## PdTa2O6 (space group P-421m)
SevenNet-0 (machine-learned potential) results
formation energy: -2.3 eV per atom

## TiIn2Se3 (space group P21/m)
r2SCAN+rVV10 results
formation energy: -0.8 eV per atom

## NbBaF6 (space group Fm-3m)
GGA-PBEsol results
formation energy: -3.3 eV per atom

## Mn4TaSc (space group P4/mmm)
GGA-PBEsol results
formation energy: 0.0 eV per atom

## Co5Cr (space group P4/mmm)
r2SCAN meta-GGA results
remark: doubtful
formation energy: 0.1 eV per atom

## wurtzite HgS
r2SCAN meta-GGA results
formation energy: -0.2 eV per atom
experimental value: HgS (P3121): formation enthalpy = -58.2 kJ/mol (298 K, red form)

## AlIn2PSb2 (space group F222)
PET-OMAD-S (machine-learned potential) results
formation energy: 0.0 eV per atom

## BaScTe2F (space group P4/mmm)
PET-MAD-S 1.6 (machine-learned potential) results
formation energy: -2.5 eV per atom

## MoTiVS6 (space group P3m1)
r2SCAN+D3(BJ) results
formation energy: -1.2 eV per atom

## AuCaAs (space group P-62m)
HSE06 hybrid DFT results
remark: doubtful: it includes the strain energy of another functional's geometry
formation energy: -0.9 eV per atom

## Cs4RbLiO2Se (space group P4/mmm)
r2SCAN meta-GGA results
formation energy: -1.3 eV per atom

## C7H5P (space group Pc)
PET-OMAD-S+D3(BJ) (machine-learned potential) results
remark: doubtful: it relaxed to a cell whose proportions differ from the given one's by over 8%
formation energy: 0.3 eV per atom